Formula & Theory & Result \\
\hline
Se-for-Ge substitution on the amorphous side of the Ti$_{0.50}$(Si,Ge)0.50/Si$_{0.5}$Ge$_{0.5}$ junction (sample 10, site 2, local environment: 5 Ti, 1 Ge, 1 Si) & PET-MAD (a learned potential, unrelaxed) & segregation energy with respect to a bulk site -2.06 eV \\
second structural variant of the Σ3(111) Cu boundary with one O atom in interstitial position 1 per 10-fold supercell & PET-MAD (a learned potential) & segregation energy per defect -0.258 eV; interfacial energy of the grain boundary 0.0173 J m⁻²; excess volume per unit grain boundary area 0.120 Å \\
silicon contacted by amorphous Ti$_{0.50}$Si$_{0.50}$ (sample 10) with B in place of Si at site 2 of plane 2 (4 neighboring Si atoms) & r²SCAN & dopant-induced volume change -11.5 Å3; residual energy after dopant removal 0.00046 eV; absolute value of the volume change that persists after the dopant is removed 0.063 Å3 \\
In for Si in plane 3 (site 3, with 4 Si as neighbours) at a contact of amorphous Ti0.50Si0.50 on Si, sample 7 & r²SCAN & dopant-induced volume change 4.38 Å3; residual energy after dopant removal 0.00057 eV; absolute value of the volume change that persists after the dopant is removed 0.20 Å3 \\
Al substituting for Si on the film side of the interface between Si and amorphous Ti$_{0.50}$Si$_{0.50}$ (sample 6, site 5, coordinated by 6 Ti and 2 Si) & PET-MAD (a learned potential, unrelaxed) & segregation energy with respect to a bulk site 0.149 eV \\
a Σ9(221) grain boundary in Ir, second form & PET-MAD (a learned potential) & interfacial energy of the grain boundary 1.38 J m⁻²; excess volume per unit grain boundary area 0.400 Å \\
O* on W(110) & RPA (GPAW) & differential adsorption energy of oxygen on going from 1/2 to 1 monolayer -3.65 eV \\
atomic oxygen on the Zr(0001) surface following a 1 L O$_{2}$ exposure at 600 K & BEEF-vdW (VASP) & adsorption energy E$_{ads}$ of the final O adatoms -5.77 eV; average oxygen chemisorption energy -5.77 eV \\